Computed values

crystal, case, theory, remark, shortest lattice parameter of the pseudocubic cell [Å], intermediate pseudocubic lattice parameter [Å], longest pseudocubic lattice parameter [Å]
"vacancy-compensated Be-doped HfO₂ (monoclinic, P21/c) with 3.12% Be on cation sites and 1.56% vacancies on O sites", "stress-free, one quasi-random Hf31BeO63 cell", DFT-LDA, not checked against measurements, 5.040, 5.135, 5.221
"vacancy-compensated Er-doped ZrO₂ (monoclinic, P21/c) with 12.5% Er on cation sites and 3.12% vacancies on O sites", "stress-free, one quasi-random Zr28Er4O62 cell", DFT-LDA, not checked against measurements, 5.131, 5.184, 5.272